Within HSE06, Bi2TeS2 (space group R3m) is found to have a theoretical bandgap energy of 1.2 eV.
BaW2O4(PO4)2 (space group P21/c) was studied in r2SCAN, where its theoretical bandgap energy equals 4.2 eV.
Within HSE06, MgNiBr4 (space group C2/m) is found to have a theoretical bandgap energy of 3.6 eV.
Within G0W0 with spin-orbit coupling, In2GeS (space group I-42d) is found to have a theoretical bandgap energy of 0.5 eV.